First-principles data

ZrLi in P4/nmm, (100)-oriented surface, 4.5 Å film / r²SCAN / mean density of states in a window of roughly ±0.2 eV centred on EF 0.974 states/eV per atom
D022 TaAl3 in I4/mmm / LAK / mean density of states in a window of roughly ±0.4 eV centred on EF 0.163 states/eV per atom